1. Ti₄Mn₂FePd (I4̄m2, No. 119): BEEF-vdW (remark: doubtful: it includes the strain energy of another functional's geometry) ΔE_mix vs. P4/mmm Ti₄Mn₃Pd and P4/mmm Ti₄Fe₃Pd -21.96 meV/atom